Calculated properties

When Mg2BaSb2 (C2/m) is calculated with PET-OMAD-S (machine-learned potential), the bulk elastic modulus is 37 GPa. As measured, Tc (P63/mmc) has a bulk modulus of 281 GPa. We ran rVV10 on face-centered cubic Tc and found that its bulk elastic modulus is 285 GPa. We ran PET-OMAD-S (machine-learned potential) on Al2Ru3Cu (P-3m1) and found that its bulk elastic modulus is 210 GPa. We ran EAM (force field) on AgAl (P63/mmc) (remark: doubtful: it relaxed to a cell whose proportions differ from the given one's by over 8%) and found that its bulk elastic modulus is 106 GPa. When defect chalcopyrite Al2HgTe4 is calculated with PET-OMAD-S (machine-learned potential), the bulk elastic modulus is 29 GPa. We ran PBEsol on PbSrF4 (P4/mmm) and found that its bulk elastic modulus is 75 GPa. Experiment gives ZnTe (cubic ZnS type, F-43m) a bulk modulus of 51 GPa (mean cation polyhedral modulus, equals crystal's by symmetry). When wurtzite ZnTe (P63mc) is calculated with LDA, the bulk elastic modulus is 57 GPa. Experiment gives CdSe (P63mc) at ambient pressure a bulk modulus of 55 GPa. We ran PBEsol on wurtzite CdSe (P63mc) (at 1 GPa) and found that its bulk elastic modulus is 57 GPa. We ran PET-MAD-S 1.6 (machine-learned potential) on AlNbC (P4/nmm) (remark: doubtful: the cell is unstable against strain in DFT) and found that its bulk elastic modulus is 190 GPa. We ran PBEsol on Al3BP4 (P-43m) and found that its bulk elastic modulus is 100 GPa. When AlI (P63/mmc) is calculated with PBEsol, the bulk elastic modulus is 12 GPa. When Mo2NbZr (Fm-3m) is calculated with MACE-MPA-0 (machine-learned potential), the bulk elastic modulus is 206 GPa. We ran PET-OMAD-S (machine-learned potential) on AlB2-type NbB2 and found that its bulk elastic modulus is 253 GPa. We ran PET-OMat-S (machine-learned potential) on AlInMgO4 (R3m) and found that its bulk elastic modulus is 154 GPa. When ZnBeS2 (P-4m2) is calculated with PBEsol, the bulk elastic modulus is 88 GPa. We ran PET-OMAD-S (machine-learned potential) on Ga2SbP (P-4m2) and found that its bulk elastic modulus is 61 GPa.